Relaxed structures from a DFT study of Au on Ag's site at the 1/2⟨110⟩ edge dislocation in Ag (Fm-3m)

They can include metastable forms and reference structures, such as a clean host or a free molecule. Learned potentials proposed many of the starting structures, and made any amorphous part.

The defect in the dipole's cell (Ag743Au), relaxed in PBEsol with the first 500 atoms held:
744
Lattice="44.7243 0 0 0.0742 28.0606 2.4825 0 0 9.93" pbc="T T T"
Ag 2.851 1.278 0.74
Ag 5.831 1.37 0.713
Ag 8.823 1.406 0.7
Ag 11.834 1.407 0.698
Ag 14.84 1.382 0.706
Ag 21.371 8.113 0.733
Ag 38.652 0.923 0.821
Ag 41.619 1.02 0.801
Ag 44.594 1.149 0.772
Ag 2.205 8.219 0.763
Ag 18.615 8.267 0.823
Ag 4.942 8.344 0.886
Ag 15.89 8.344 0.969
Ag 7.666 8.354 1.034
Ag 10.408 8.318 1.119
Ag 13.159 8.323 1.093
Ag 7.291 3.689 1.427
Ag 10.323 3.689 1.405
Ag 13.361 3.683 1.412
Ag 16.388 3.652 1.448
Ag 1.283 3.509 1.516
Ag 19.396 3.549 1.497
Ag 4.277 3.631 1.471
Ag 28.517 10.221 1.529
Ag 31.339 10.193 1.513
Ag 34.165 10.188 1.512
Ag 36.99 10.206 1.524
Ag 39.812 10.262 1.542
Ag 34.188 3.17 1.587
Ag 37.128 3.201 1.586
Ag 40.073 3.27 1.574
Ag 43.03 3.377 1.551
Ag 25.702 10.288 1.553
Ag 22.903 10.407 1.585
Ag 42.62 10.367 1.566
Ag 0.684 10.513 1.605
Ag 20.121 10.562 1.635
Ag 39.712 17.345 1.584
Ag 3.462 10.659 1.667
Ag 6.243 10.733 1.748
Ag 17.342 10.686 1.708
Ag 42.49 17.479 1.653
Ag 0.55 17.631 1.697
Ag 3.353 17.748 1.724
Ag 6.171 17.817 1.743
Ag 14.646 17.824 1.748
Ag 9.02 10.729 1.817
Ag 11.79 10.718 1.832
Ag 14.562 10.723 1.789
Ag 8.997 17.844 1.758
Ag 11.822 17.844 1.761
Ag 8.808 5.973 2.09
Ag 11.844 5.965 2.076
Ag 14.892 5.957 2.115
Ag 17.975 5.896 2.209
Ag 5.738 5.956 2.161
Ag 41.464 5.625 2.344
Ag 23.972 5.651 2.331
Ag 44.409 5.737 2.311
Ag 21.005 5.773 2.288
Ag 2.676 5.865 2.253
Ag 38.246 19.675 2.345
Ag 29.819 5.511 2.363
Ag 32.726 5.492 2.366
Ag 35.631 5.503 2.367
Ag 38.542 5.545 2.361
Ag 26.904 5.562 2.354
Ag 35.565 12.558 2.35
Ag 38.371 12.588 2.378
Ag 41.173 12.672 2.41
Ag 43.964 12.809 2.443
Ag 7.437 27.154 2.445
Ag 10.408 27.176 2.444
Ag 13.383 27.163 2.445
Ag 2.026 12.96 2.481
Ag 18.78 12.996 2.5
Ag 4.818 13.067 2.527
Ag 40.976 19.775 2.482
Ag 40.269 26.726 2.541
Ag 43.249 26.849 2.509
Ag 1.503 26.981 2.479
Ag 4.472 27.089 2.455
Ag 7.614 13.105 2.576
Ag 10.404 13.104 2.605
Ag 13.193 13.098 2.594
Ag 15.985 13.076 2.55
Ag 43.745 19.926 2.555
Ag 1.839 20.052 2.575
Ag 4.688 20.14 2.578
Ag 7.549 20.188 2.581
Ag 10.413 20.203 2.584
Ag 13.275 20.193 2.583
Ag 37.287 26.649 2.564
Ag 1.36 1.215 3.238
Ag 4.34 1.331 3.207
Ag 7.325 1.394 3.187
Ag 10.328 1.41 3.181
Ag 13.339 1.399 3.183
Ag 16.335 1.353 3.197
Ag 31.307 7.837 3.17
Ag 34.17 7.833 3.171
Ag 25.595 7.933 3.179
Ag 28.447 7.867 3.174
Ag 37.033 7.854 3.174
Ag 39.893 7.911 3.177
Ag 22.768 8.042 3.195
Ag 42.737 8.008 3.181
Ag 0.821 8.142 3.21
Ag 36.953 14.933 3.188
Ag 39.749 14.986 3.238
Ag 37.169 0.891 3.308
Ag 40.134 0.966 3.295
Ag 43.105 1.082 3.269
Ag 19.987 8.192 3.252
Ag 3.578 8.291 3.299
Ag 42.539 15.107 3.282
Ag 0.601 15.26 3.319
Ag 17.251 8.322 3.375
Ag 6.304 8.363 3.445
Ag 3.395 15.386 3.351
Ag 6.198 15.457 3.383
Ag 9.004 15.478 3.409
Ag 11.808 15.476 3.415
Ag 14.612 15.46 3.395
Ag 0.195 22.325 3.434
Ag 3.134 22.431 3.405
Ag 6.052 22.502 3.391
Ag 8.961 22.537 3.387
Ag 11.866 22.54 3.388
Ag 14.774 22.515 3.392
Ag 14.527 8.338 3.522
Ag 41.941 22.197 3.485
Ag 9.034 8.334 3.572
Ag 11.785 8.315 3.603
Ag 38.895 22.092 3.571
Ag 5.781 3.67 3.93
Ag 8.806 3.692 3.894
Ag 11.843 3.686 3.887
Ag 14.876 3.675 3.91
Ag 41.549 3.32 4.047
Ag 44.516 3.442 4.017
Ag 2.778 3.575 3.977
Ag 17.894 3.609 3.955
Ag 27.108 10.249 4.022
Ag 29.928 10.204 4.002
Ag 32.752 10.188 3.993
Ag 35.578 10.193 3.999
Ag 38.402 10.228 4.015
Ag 24.3 10.341 4.05
Ag 41.218 10.309 4.035
Ag 38.321 17.31 4.025
Ag 35.658 3.181 4.069
Ag 38.599 3.23 4.064
Ag 44.016 10.436 4.065
Ag 21.511 10.482 4.09
Ag 2.073 10.59 4.115
Ag 41.101 17.405 4.104
Ag 18.733 10.634 4.151
Ag 4.852 10.708 4.189
Ag 15.952 10.715 4.233
Ag 43.88 17.557 4.16
Ag 1.949 17.695 4.195
Ag 4.76 17.789 4.216
Ag 7.584 17.835 4.234
Ag 10.41 17.846 4.244
Ag 13.234 17.837 4.239
Ag 43.327 24.556 4.23
Ag 1.575 24.684 4.197
Ag 4.529 24.784 4.176
Ag 7.472 24.844 4.168
Ag 10.412 24.866 4.168
Ag 13.353 24.854 4.169
Ag 7.633 10.738 4.27
Ag 10.406 10.721 4.314
Ag 13.175 10.72 4.3
Ag 40.337 24.427 4.273
Ag 16.433 5.937 4.64
Ag 7.278 5.972 4.6
Ag 10.327 5.968 4.559
Ag 13.363 5.963 4.571
Ag 19.499 5.839 4.736
Ag 4.199 5.92 4.693
Ag 28.363 5.532 4.842
Ag 31.273 5.498 4.847
Ag 34.178 5.494 4.849
Ag 37.086 5.52 4.848
Ag 25.441 5.602 4.827
Ag 40.001 5.581 4.837
Ag 22.495 5.708 4.795
Ag 42.932 5.678 4.812
Ag 1.173 5.801 4.769
Ag 34.163 12.555 4.823
Ag 36.968 12.568 4.845
Ag 39.773 12.623 4.877
Ag 42.57 12.736 4.909
Ag 0.633 12.886 4.944
Ag 39.609 19.711 4.902
Ag 2.988 27.04 4.948
Ag 5.954 27.127 4.931
Ag 14.869 27.143 4.93
Ag 8.922 27.17 4.926
Ag 11.896 27.174 4.927
Ag 3.421 13.022 4.986
Ag 17.383 13.045 5.007
Ag 6.216 13.094 5.035
Ag 42.354 19.851 5.01
Ag 38.779 26.68 5.037
Ag 41.759 26.784 5.008
Ag 44.739 26.916 4.976
Ag 9.01 13.107 5.078
Ag 11.798 13.101 5.087
Ag 14.588 13.092 5.058
Ag 0.425 19.994 5.052
Ag 3.261 20.101 5.06
Ag 6.118 20.168 5.062
Ag 8.981 20.199 5.065
Ag 11.844 20.201 5.067
Ag 14.705 20.178 5.064
Ag 44.594 1.149 5.736
Ag 2.851 1.278 5.705
Ag 5.831 1.37 5.678
Ag 8.823 1.406 5.665
Ag 11.834 1.407 5.663
Ag 14.84 1.382 5.671
Ag 29.877 7.848 5.654
Ag 32.739 7.832 5.652
Ag 35.602 7.84 5.655
Ag 27.019 7.895 5.659
Ag 38.464 7.878 5.658
Ag 24.177 7.982 5.667
Ag 41.318 7.954 5.66
Ag 21.371 8.113 5.698
Ag 44.147 8.07 5.673
Ag 2.206 8.219 5.728
Ag 38.352 14.95 5.695
Ag 41.145 15.039 5.744
Ag 38.651 0.923 5.786
Ag 41.619 1.02 5.766
Ag 18.615 8.267 5.788
Ag 43.932 15.184 5.784
Ag 1.997 15.329 5.818
Ag 4.796 15.429 5.849
Ag 4.942 8.344 5.851
Ag 15.89 8.344 5.934
Ag 16.013 15.44 5.86
Ag 7.601 15.472 5.88
Ag 10.407 15.479 5.898
Ag 13.21 15.471 5.89
Ag 43.437 22.262 5.939
Ag 1.668 22.382 5.9
Ag 4.594 22.471 5.879
Ag 7.507 22.523 5.871
Ag 10.414 22.542 5.87
Ag 13.32 22.531 5.872
Ag 7.666 8.354 5.999
Ag 40.428 22.137 6.005
Ag 10.408 8.318 6.084
Ag 13.159 8.323 6.058
Ag 4.277 3.631 6.436
Ag 7.291 3.689 6.392
Ag 10.324 3.689 6.37
Ag 13.361 3.683 6.378
Ag 16.388 3.652 6.413
Ag 40.073 3.27 6.54
Ag 43.03 3.377 6.516
Ag 1.283 3.509 6.481
Ag 19.396 3.549 6.462
Ag 28.517 10.221 6.494
Ag 31.34 10.193 6.478
Ag 34.165 10.188 6.477
Ag 36.99 10.206 6.489
Ag 25.702 10.289 6.518
Ag 39.812 10.262 6.507
Ag 42.62 10.367 6.531
Ag 39.712 17.345 6.549
Ag 34.188 3.17 6.552
Ag 37.128 3.201 6.55
Ag 22.903 10.407 6.55
Ag 0.684 10.512 6.57
Ag 20.121 10.562 6.6
Ag 3.462 10.659 6.632
Ag 42.49 17.479 6.618
Ag 8.942 24.859 6.65
Ag 6.243 10.733 6.713
Ag 17.343 10.687 6.673
Ag 0.55 17.631 6.662
Ag 3.353 17.748 6.689
Ag 6.171 17.817 6.708
Ag 8.997 17.844 6.723
Ag 11.822 17.844 6.725
Ag 14.646 17.824 6.713
Ag 41.834 24.489 6.733
Ag 0.092 24.622 6.695
Ag 3.054 24.738 6.667
Ag 6.001 24.819 6.653
Ag 14.825 24.834 6.654
Ag 11.883 24.864 6.651
Ag 9.02 10.73 6.781
Ag 11.79 10.718 6.797
Ag 14.563 10.723 6.754
Ag 38.835 24.379 6.779
Ag 11.843 5.965 7.041
Ag 5.738 5.956 7.126
Ag 8.807 5.973 7.055
Ag 14.893 5.957 7.08
Ag 2.676 5.865 7.218
Ag 17.974 5.896 7.174
Ag 29.819 5.511 7.328
Ag 32.726 5.492 7.331
Ag 35.631 5.503 7.332
Ag 38.542 5.546 7.326
Ag 26.904 5.562 7.319
Ag 41.464 5.625 7.309
Ag 23.972 5.651 7.296
Ag 44.409 5.737 7.276
Ag 21.005 5.773 7.252
Ag 35.565 12.558 7.314
Ag 38.371 12.589 7.343
Ag 38.246 19.675 7.31
Ag 41.173 12.673 7.375
Ag 43.964 12.809 7.408
Ag 2.026 12.96 7.446
Ag 40.976 19.775 7.447
Ag 1.503 26.981 7.444
Ag 4.472 27.089 7.42
Ag 7.437 27.154 7.41
Ag 10.408 27.176 7.409
Ag 13.383 27.163 7.411
Ag 18.78 12.996 7.465
Ag 4.818 13.067 7.492
Ag 7.614 13.105 7.541
Ag 15.985 13.076 7.515
Ag 43.745 19.926 7.52
Ag 1.839 20.052 7.54
Ag 4.688 20.14 7.543
Ag 7.549 20.188 7.546
Ag 10.413 20.203 7.549
Ag 13.275 20.193 7.548
Ag 37.287 26.649 7.529
Ag 40.269 26.726 7.506
Ag 43.249 26.849 7.474
Ag 10.404 13.104 7.57
Ag 13.192 13.098 7.559
Ag 10.327 1.41 8.146
Ag 13.339 1.398 8.148
Ag 31.307 7.837 8.135
Ag 34.17 7.833 8.136
Ag 25.595 7.933 8.144
Ag 28.447 7.867 8.139
Ag 37.033 7.854 8.139
Ag 39.893 7.911 8.141
Ag 42.737 8.008 8.146
Ag 43.105 1.082 8.234
Ag 1.36 1.215 8.203
Ag 4.34 1.331 8.172
Ag 7.325 1.394 8.152
Ag 16.335 1.353 8.162
Ag 22.768 8.043 8.16
Ag 0.821 8.142 8.175
Ag 19.987 8.192 8.217
Ag 36.954 14.932 8.153
Ag 39.749 14.986 8.203
Ag 42.539 15.107 8.247
Ag 37.169 0.891 8.273
Ag 40.134 0.966 8.26
Ag 3.578 8.291 8.264
Ag 17.251 8.322 8.34
Ag 0.601 15.26 8.284
Ag 3.395 15.386 8.316
Ag 6.198 15.457 8.348
Ag 6.304 8.363 8.41
Ag 9.004 15.478 8.374
Ag 11.808 15.476 8.38
Ag 14.612 15.46 8.36
Ag 41.941 22.198 8.45
Ag 0.196 22.325 8.399
Ag 3.134 22.43 8.37
Ag 6.052 22.502 8.356
Ag 8.961 22.537 8.352
Ag 11.866 22.54 8.353
Ag 14.774 22.515 8.357
Ag 9.034 8.333 8.537
Ag 14.527 8.338 8.487
Ag 38.895 22.092 8.536
Ag 11.785 8.315 8.568
Ag 2.778 3.575 8.942
Ag 17.894 3.609 8.92
Ag 5.782 3.67 8.895
Ag 8.805 3.692 8.86
Ag 11.843 3.686 8.852
Ag 14.877 3.675 8.874
Ag 35.658 3.181 9.034
Ag 38.599 3.23 9.029
Ag 41.55 3.319 9.012
Ag 44.516 3.442 8.982
Ag 27.108 10.249 8.987
Ag 29.928 10.204 8.967
Ag 32.752 10.188 8.958
Ag 35.578 10.193 8.964
Ag 38.402 10.228 8.98
Ag 24.3 10.341 9.015
Ag 41.218 10.309 9
Ag 44.016 10.436 9.03
Ag 38.321 17.309 8.989
Ag 21.51 10.483 9.055
Ag 2.073 10.59 9.08
Ag 18.732 10.634 9.116
Ag 41.101 17.405 9.068
Ag 43.88 17.557 9.124
Ag 4.529 24.783 9.141
Ag 7.472 24.844 9.133
Ag 10.413 24.866 9.133
Ag 13.353 24.854 9.134
Ag 4.852 10.708 9.154
Ag 7.633 10.737 9.235
Ag 15.952 10.715 9.198
Ag 1.949 17.695 9.159
Ag 4.761 17.789 9.18
Ag 7.584 17.835 9.198
Ag 10.41 17.847 9.208
Ag 13.234 17.837 9.203
Ag 40.337 24.427 9.238
Ag 43.327 24.556 9.195
Ag 1.575 24.684 9.162
Ag 10.405 10.721 9.279
Ag 13.175 10.721 9.265
Ag 10.328 5.968 9.524
Ag 13.363 5.963 9.535
Ag 16.434 5.937 9.606
Ag 7.278 5.973 9.566
Ag 1.173 5.801 9.734
Ag 19.5 5.839 9.701
Ag 4.199 5.92 9.658
Ag 28.363 5.532 9.807
Ag 31.273 5.498 9.812
Ag 34.178 5.494 9.814
Ag 37.086 5.52 9.813
Ag 25.441 5.602 9.792
Ag 40.001 5.581 9.802
Ag 22.495 5.708 9.76
Ag 42.932 5.678 9.777
Ag 34.163 12.555 9.788
Ag 36.968 12.568 9.81
Ag 39.773 12.623 9.842
Ag 42.57 12.736 9.874
Ag 0.633 12.886 9.909
Ag 39.609 19.711 9.866
Ag 44.739 26.916 9.94
Ag 2.988 27.04 9.912
Ag 5.954 27.127 9.895
Ag 14.869 27.143 9.894
Ag 8.921 27.17 9.89
Ag 11.896 27.174 9.892
Ag 3.421 13.022 9.951
Ag 17.383 13.045 9.972
Ag 6.216 13.094 10
Ag 9.01 13.106 10.043
Ag 14.588 13.092 10.023
Ag 42.354 19.851 9.974
Ag 0.425 19.994 10.016
Ag 3.261 20.101 10.024
Ag 6.118 20.168 10.026
Ag 8.981 20.199 10.029
Ag 11.844 20.201 10.031
Ag 14.705 20.178 10.028
Ag 38.779 26.68 10.001
Ag 41.759 26.784 9.972
Ag 11.798 13.101 10.052
Ag 29.877 7.848 10.619
Ag 32.739 7.832 10.617
Ag 35.602 7.84 10.62
Ag 27.019 7.895 10.624
Ag 38.464 7.878 10.623
Ag 24.177 7.982 10.632
Ag 41.318 7.954 10.625
Ag 44.147 8.07 10.638
Ag 38.352 14.95 10.66
Ag 41.145 15.039 10.708
Ag 43.932 15.184 10.748
Ag 1.997 15.329 10.782
Ag 4.796 15.429 10.813
Ag 16.014 15.439 10.824
Ag 7.601 15.472 10.844
Ag 4.595 22.471 10.843
Ag 7.507 22.523 10.835
Ag 10.414 22.542 10.834
Ag 13.32 22.531 10.836
Ag 10.406 15.479 10.862
Ag 13.21 15.471 10.854
Ag 43.437 22.262 10.903
Ag 1.668 22.382 10.864
Ag 40.428 22.137 10.969
Ag 3.054 24.739 11.631
Ag 6.002 24.819 11.617
Ag 14.825 24.834 11.618
Ag 8.943 24.859 11.614
Ag 11.883 24.864 11.615
Ag 38.835 24.379 11.743
Ag 41.834 24.489 11.697
Ag 0.092 24.622 11.659
Ag 17.828 1.309 0.728
Ag 26.768 0.945 0.816
Ag 29.738 0.881 0.825
Ag 32.713 0.858 0.828
Ag 35.686 0.87 0.827
Ag 23.794 1.053 0.793
Ag 20.812 1.187 0.761
Ag 22.384 3.413 1.539
Ag 28.304 3.215 1.581
Ag 31.248 3.175 1.585
Ag 25.353 3.295 1.567
Ag 25.833 17.375 1.586
Ag 23.054 17.514 1.652
Ag 20.268 17.664 1.696
Ag 17.464 17.768 1.725
Ag 32.775 19.719 2.148
Ag 30.03 19.698 2.208
Ag 35.521 19.691 2.204
Ag 32.761 12.556 2.338
Ag 27.154 12.61 2.386
Ag 29.958 12.569 2.353
Ag 24.356 12.707 2.422
Ag 27.302 19.702 2.352
Ag 21.568 12.853 2.458
Ag 24.569 19.802 2.479
Ag 25.288 26.755 2.535
Ag 22.303 26.886 2.502
Ag 19.325 27.015 2.471
Ag 16.354 27.111 2.451
Ag 21.802 19.96 2.551
Ag 18.983 20.08 2.572
Ag 16.135 20.155 2.579
Ag 31.278 26.632 2.573
Ag 34.289 26.624 2.573
Ag 28.276 26.666 2.56
Ag 19.32 1.252 3.226
Ag 28.582 14.948 3.192
Ag 31.374 14.933 3.154
Ag 34.162 14.929 3.152
Ag 25.788 15.013 3.243
Ag 28.253 0.907 3.305
Ag 31.224 0.863 3.308
Ag 34.2 0.859 3.31
Ag 25.282 0.994 3.289
Ag 22.304 1.118 3.26
Ag 22.999 15.146 3.288
Ag 20.211 15.297 3.324
Ag 17.415 15.407 3.36
Ag 20.634 22.358 3.431
Ag 17.693 22.455 3.403
Ag 23.609 22.23 3.479
Au 26.647 22.127 3.562
Ag 29.73 22.069 3.653
Ag 32.772 22.068 3.678
Ag 35.817 22.06 3.654
Ag 32.773 17.315 3.92
Ag 35.543 17.3 3.949
Ag 23.871 3.35 4.037
Ag 20.892 3.481 4.002
Ag 27.222 17.331 4.028
Ag 30.002 17.308 3.951
Ag 26.83 3.249 4.058
Ag 29.777 3.19 4.066
Ag 32.718 3.167 4.068
Ag 24.443 17.439 4.105
Ag 21.663 17.593 4.159
Ag 18.868 17.723 4.194
Ag 16.056 17.801 4.22
Ag 22.226 24.59 4.223
Ag 19.252 24.715 4.192
Ag 16.298 24.804 4.175
Ag 31.257 24.347 4.346
Ag 34.297 24.342 4.346
Ag 28.227 24.369 4.315
Ag 37.328 24.351 4.318
Ag 25.214 24.461 4.27
Ag 31.4 19.715 4.647
Ag 34.15 19.711 4.645
Ag 31.36 12.56 4.825
Ag 28.668 19.679 4.759
Ag 36.886 19.673 4.751
Ag 28.556 12.584 4.851
Ag 25.754 12.651 4.887
Ag 22.961 12.776 4.922
Ag 25.942 19.746 4.9
Ag 17.839 27.069 4.942
Ag 20.174 12.929 4.96
Ag 23.192 19.883 5.007
Ag 20.397 20.025 5.048
Ag 29.77 26.639 5.049
Ag 26.782 26.704 5.033
Ag 23.799 26.815 5
Ag 20.814 26.952 4.968
Ag 17.561 20.123 5.059
Ag 32.782 26.624 5.056
Ag 35.79 26.631 5.052
Ag 32.768 14.931 5.631
Ag 35.557 14.927 5.649
Ag 20.812 1.187 5.726
Ag 17.828 1.309 5.693
Ag 29.979 14.937 5.652
Ag 27.185 14.972 5.701
Ag 24.393 15.073 5.749
Ag 26.768 0.944 5.782
Ag 29.739 0.881 5.79
Ag 32.712 0.858 5.792
Ag 35.686 0.87 5.792
Ag 23.794 1.053 5.758
Ag 21.606 15.223 5.789
Ag 18.814 15.359 5.824
Ag 22.115 22.296 5.935
Ag 19.158 22.411 5.897
Ag 16.232 22.489 5.878
Ag 25.124 22.172 6.001
Ag 28.188 22.084 6.09
Ag 37.353 22.066 6.101
Ag 31.254 22.069 6.156
Ag 34.292 22.064 6.155
Ag 31.388 17.314 6.411
Ag 34.157 17.309 6.41
Ag 28.304 3.215 6.546
Ag 25.353 3.295 6.532
Ag 22.384 3.413 6.504
Ag 28.613 17.311 6.47
Ag 36.931 17.296 6.466
Ag 25.832 17.378 6.548
Ag 31.248 3.175 6.55
Ag 23.054 17.515 6.618
Ag 20.268 17.664 6.661
Ag 17.464 17.768 6.69
Ag 23.719 24.523 6.729
Ag 20.736 24.656 6.688
Ag 17.773 24.765 6.664
Ag 32.778 24.345 6.831
Ag 35.815 24.341 6.818
Ag 26.722 24.409 6.784
Ag 29.738 24.352 6.816
Ag 32.774 19.719 7.113
Ag 30.028 19.701 7.174
Ag 35.521 19.692 7.169
Ag 29.958 12.568 7.318
Ag 32.761 12.556 7.303
Ag 27.303 19.696 7.315
Ag 27.155 12.611 7.351
Ag 24.357 12.707 7.387
Ag 21.568 12.853 7.423
Ag 24.572 19.808 7.444
Ag 19.325 27.015 7.436
Ag 16.354 27.111 7.416
Ag 21.802 19.96 7.516
Ag 18.983 20.08 7.537
Ag 16.135 20.155 7.544
Ag 31.275 26.629 7.535
Ag 34.288 26.624 7.537
Ag 28.277 26.668 7.528
Ag 25.289 26.757 7.502
Ag 22.305 26.885 7.466
Ag 31.374 14.934 8.119
Ag 34.162 14.929 8.117
Ag 22.303 1.119 8.225
Ag 19.32 1.252 8.191
Ag 28.583 14.948 8.158
Ag 25.788 15.015 8.207
Ag 28.253 0.907 8.27
Ag 31.226 0.866 8.274
Ag 34.2 0.86 8.275
Ag 25.282 0.994 8.254
Ag 22.999 15.145 8.253
Ag 20.211 15.297 8.289
Ag 17.415 15.406 8.324
Ag 23.614 22.232 8.445
Ag 20.631 22.357 8.395
Ag 17.692 22.454 8.368
Ag 26.655 22.118 8.533
Ag 29.724 22.072 8.615
Ag 32.775 22.067 8.643
Ag 35.817 22.06 8.619
Ag 30.001 17.311 8.917
Ag 32.772 17.315 8.886
Ag 35.543 17.3 8.914
Ag 26.83 3.25 9.023
Ag 29.777 3.19 9.031
Ag 32.718 3.168 9.034
Ag 23.871 3.35 9.002
Ag 20.892 3.482 8.967
Ag 27.223 17.331 8.992
Ag 24.443 17.438 9.069
Ag 21.663 17.593 9.125
Ag 16.298 24.804 9.14
Ag 18.868 17.723 9.159
Ag 16.056 17.801 9.185
Ag 25.216 24.457 9.236
Ag 22.223 24.59 9.187
Ag 19.252 24.715 9.157
Ag 31.259 24.347 9.308
Ag 34.298 24.342 9.311
Ag 28.23 24.371 9.285
Ag 37.328 24.351 9.283
Ag 31.399 19.715 9.612
Ag 34.15 19.711 9.609
Ag 28.662 19.69 9.722
Ag 36.886 19.673 9.716
Ag 28.556 12.584 9.816
Ag 31.36 12.561 9.79
Ag 25.754 12.651 9.851
Ag 22.961 12.776 9.887
Ag 20.174 12.929 9.925
Ag 25.939 19.737 9.867
Ag 20.814 26.952 9.933
Ag 17.839 27.069 9.907
Ag 23.194 19.886 9.971
Ag 20.398 20.025 10.013
Ag 17.561 20.122 10.024
Ag 29.776 26.644 10.015
Ag 32.782 26.624 10.02
Ag 35.79 26.631 10.017
Ag 26.782 26.702 9.999
Ag 23.796 26.818 9.965
Ag 29.978 14.939 10.618
Ag 32.768 14.931 10.595
Ag 35.557 14.927 10.614
Ag 27.185 14.973 10.665
Ag 24.393 15.073 10.714
Ag 21.606 15.223 10.754
Ag 18.814 15.359 10.789
Ag 16.232 22.489 10.843
Ag 22.114 22.297 10.898
Ag 19.158 22.41 10.862
Ag 25.12 22.166 10.969
Ag 28.198 22.088 11.067
Ag 31.255 22.069 11.119
Ag 34.292 22.064 11.12
Ag 37.353 22.066 11.066
Ag 28.611 17.317 11.435
Ag 31.388 17.313 11.376
Ag 34.157 17.309 11.375
Ag 36.931 17.296 11.43
Ag 17.773 24.765 11.629
Ag 26.718 24.405 11.738
Ag 23.712 24.525 11.689
Ag 20.734 24.656 11.653
Ag 32.779 24.346 11.796
Ag 35.815 24.342 11.783
Ag 29.749 24.358 11.781
